Calculated properties

DFT (PBEsol) predicts that W substituting for Zn in spinel ZnGa2O4 (space group Fd-3m) (1 out of 4) has a substitution energy of 5.9 eV.

DFT-LDA predicts that Ti2Pd3Au4 (space group C2/m) has a theoretical band gap Eg of 0.0 eV.

r2SCAN meta-GGA gives Ti3SiC (space group Pnma) a DOS within ~0.4 eV of EF of 0.574 states/eV per atom.

DFT (PBEsol) gives Ti2RhPtCuAgAl2 (space group I-4) a formation energy from the elements of -0.6 eV atom⁻¹.

DFT (PBEsol) gives Pt3Ag2 (space group I4/mmm) (remark: without LO-TO splitting) a highest phonon wavenumber at q = 0 (without LO–TO splitting) of 183 cm⁻¹.

r2SCAN meta-GGA predicts that TlSe-type InGaTe2 has a theoretical E_gap (HOMO-LUMO) of 0.063 eV.

DFT (PBEsol) gives GaAlSb2 (space group C222) a theoretical largest gap near EF of 0.619 eV and a theoretical E_gap (HOMO-LUMO) of 0.619 eV.

HISS predicts that a (0 1 0)-oriented surface of TaMoSi (space group Ima2) (t_film = 6.0 Å) (remark: doubtful: it includes the strain energy of another functional's geometry) has a surface energy σ of 3.4 J m-2.

r2SCAN+D4 predicts that a (1 0 0)-oriented surface of Ba2Si3O8 (space group P21/c) (t_film = 12.4 Å) (remark: doubtful: it includes the strain energy of another functional's geometry) has a surface energy σ of 0.8 J m-2.

r2SCAN+SOC gives a neutral Mg-on-Ga antisite defect (9-fold site) in BaMg6Ga4 (space group P-6m2) (cell size N_atoms = 33) a DOS within ~0.4 eV of EF of 0.318 states/eV per atom.

HSE06 hybrid DFT gives Pt substituting for Cu (next to 7 Cu, 2 Ni and 3 Zn) in NiCu7Zn4 (space group P-1) (1 in 14) (remark: doubtful: it includes the strain energy of another functional's geometry) a substitution energy of -0.8 eV.

revTPSS predicts that a neutral missing Pd atom (12-fold site) in ZrPd5Ga (space group P4/mmm) (28-atom supercell, elemental reference states) (remark: doubtful: it includes the strain energy of another functional's geometry) has a formation energy of 2.6 eV.

MACE-MPA-0 (machine-learned potential) gives Bi6TeO12 (space group R-3) an elastic stiffness constant C44 of 27.12 GPa and an isotropic Poisson ratio (VRH) of 0.362.

rVV10 gives Te substituting for I in BiSeI (space group P21/m) (1 out of 8) (remark: doubtful) a total spin moment per cell of 0.333 Bohr magnetons and a maximum local spin moment of 0.108 Bohr magnetons.

r2SCAN meta-GGA predicts that Mg2Sc2Pt3 (space group R-3m) has a lattice parameter along the a axis of 4.573 angstrom, a c-axis lattice parameter of 21.48 angstrom, a volumetric mass density of 9.269 g/cm³, a mean nearest-neighbour (NN) spacing of 2.704 angstrom and a shortest nearest-neighbor distance of 2.676 angstrom.

r2SCAN+rVV10 predicts that a sheet of MnSnS4 (space group P2/m) (thickness 1 layer) has a maximum local spin moment of 3.268 Bohr magnetons.

HSEsol predicts that a (1 1 1)-oriented surface of Mg6In2N (space group Fm-3m) (t_film = 15.3 Å) has a theoretical band gap Eg of 0.0 eV.

PET-OMat-S (machine-learned potential) gives Zr5Se4 (space group I4/m) an atomic volume of 22 Å³ per atom.

HISS predicts that a neutral Te-on-Se antisite defect (site 5 of 5) in Cd4Hg2Se5Te (space group Cm) (cell size N_atoms = 36) has a theoretical largest gap near EF of 1.130 eV and a theoretical E_gap (HOMO-LUMO) of 1.130 eV.

r2SCAN meta-GGA predicts that a neutral Mg interstitial in MgCu6O8 (space group Fm-3m) (30-atom cell, from the pure elements) has a formation energy of -1.3 eV.

r2SCAN meta-GGA predicts that a neutral S-on-P antisite in Cs2NiP2S6 (space group P21/c) (44-atom cell, from the pure elements) has a formation energy of 3.1 eV.

DFT-LDA predicts that W3Fe4Ga (space group Pmmm) (remark: doubtful: the run may have ended in a false, metastable or unconverged electronic or spin state) has a DOS within ~0.4 eV of EF of 1.670 states/eV per atom and a maximum local spin moment of 0.000 Bohr magnetons.

r2SCAN+D3(BJ)-ATM gives a (1 1 0)-oriented surface of MgY2Au (space group P4/mmm) (t_film = 5.2 Å) a surface energy σ of 1.2 J m-2.

AM05 gives In3AlAs2Sb2 (space group P3m1) a theoretical E_gap (HOMO-LUMO) of 0.000 eV.